At the r2SCAN+rVV10 level, RuCp2 adsorbed on Si(100)-(2×1), with one Br on each dimer atom (coverage 0.85 per nm², intact) shows a total Bader charge summed over the adsorbate atoms, net of nuclear charge of 0.03 e and a change in vacuum level on adsorption of -0.27 eV.

At the rev-vdW-DF2 level, atomic O on Ir (111) pre-dosed with Me-amd at 2.5 nm⁻² (1.61 nm² cell, Me-amd: N,N'-dimethylacetamidinate) shows a q_Bader(ads) of -0.81 e, an adsorbate-induced work function change of 0.03 eV and a largest harmonic frequency of the adsorbed species of 484 cm^-1.

At the rev-vdW-DF2 level, cyclo[CCHCHCHCH]* on Al/Ru-terminated RuAl(110) shows a q_Bader(ads) of -0.60 e, a ΔΦ_ads at an area of 1.01 nm² per adsorbate of -0.66 eV and a largest harmonic frequency of the adsorbed species of 3132 cm^-1.

According to rev-vdW-DF2, Mo((CH3)3CN)2(N(CH3)2)2 adsorbed on Mo(321) precovered with 7.8 O per nm² (1.67 nm² cell) (remark: the layer rearranges into a higher form than its reference, and a lower one may exist; it may split as it lands) has a q_Bader(ads) of -1.21 e, an adsorbate-induced work function change of -0.87 eV and a largest harmonic frequency of the adsorbed species of 3092 cm^-1.

At the rev-vdW-DF2 level, the CHCHCHCHCCHCH/Rh(100) adsorption system shows a q_Bader(ads) of -0.62 e, a ΔΦ_ads at an area of 1.16 nm² per adsorbate of -0.78 eV and a largest harmonic frequency of the adsorbed species of 3027 cm^-1.

At the rev-vdW-DF2 level, NH3(ads) on PhEt/Ru(10-15) (PhEt coverage 1.8 nm⁻²) (1.69 nm² cell, PhEt: ethylbenzene) shows a q_Bader(ads) of 0.10 e, an adsorbate-induced work function change of -0.31 eV and a largest harmonic frequency of the adsorbed species of 3430 cm^-1.

According to rev-vdW-DF2, SiH2Cl2/iPr-dad-covered CoSi2(111) (Si-terminated, 0.7 iPr-dad/nm²) (1.49 nm² cell, iPr-dad: 1,4-diisopropyl-1,4-diazabutadiene) has a q_Bader(ads) of -0.05 e, an adsorbate-induced work function change of 0.07 eV and a largest harmonic frequency of the adsorbed species of 2202 cm^-1.

At the rev-vdW-DF2 level, SiH3Cl on the Si-terminated (10-12) surface of NbSi2 precovered with 6.5 Br/nm² (1.53 nm² cell) (remark: the surface itself rearranges) shows a q_Bader(ads) of -0.01 e, an adsorbate-induced work function change of 0.08 eV and a largest harmonic frequency of the adsorbed species of 2216 cm^-1.

At the rev-vdW-DF2 level, adsorbed CH3NCH2 on the Si-terminated (110) surface of Mo3Si at a preadsorbed Si coverage of 17.7 atoms nm⁻² (1.35 nm² cell) (remark: the search may have missed a lower arrangement of the layer) shows a q_Bader(ads) of -1.33 e, an adsorbate-induced work function change of -0.34 eV and a largest harmonic frequency of the adsorbed species of 3001 cm^-1.

According to rev-vdW-DF2, H adatom on Si-terminated NiSi2(111) at an Si precoverage of 10.4 nm⁻² (1.15 nm² cell) has a q_Bader(ads) of -0.61 e, an adsorbate-induced work function change of -0.13 eV and a largest harmonic frequency of the adsorbed species of 2054 cm^-1.

According to rev-vdW-DF2, the CHCHCCHCH2CHC/Pt(111) adsorption system has a q_Bader(ads) of -0.27 e, a ΔΦ_ads at an area of 1.29 nm² per adsorbate of -1.08 eV and a largest harmonic frequency of the adsorbed species of 3032 cm^-1.

At the r2SCAN+rVV10 level, GeCl4 precursor or reactant on an unpassivated monoclinic ZrO2(-111) surface (coverage 0.75 per nm², intact) (remark: at best metastable, as a reacted form is lower in r2SCAN+rVV10) shows a total Bader charge summed over the adsorbate atoms, net of nuclear charge of -0.17 e and a change in vacuum level on adsorption of 0.56 eV.

At the rev-vdW-DF2 level, SiH3SiH2SiH2 adsorbed on the NiSi (010) facet terminated by nickel and silicon (b axis shortest, c axis longest) (remark: an adsorbate has partly split) shows a q_Bader(ads) of 0.18 e and a ΔΦ_ads at an area of 1.16 nm² per adsorbate of -0.18 eV.

At the rev-vdW-DF2 level, SiHCl3 adsorbate on the Si-terminated (011) surface of IrSi (axis setting b < a < c) precovered with 5.1 F atoms per nm² (1.57 nm² cell) shows a q_Bader(ads) of 0.11 e, an adsorbate-induced work function change of -0.25 eV and a largest harmonic frequency of the adsorbed species of 1749 cm^-1.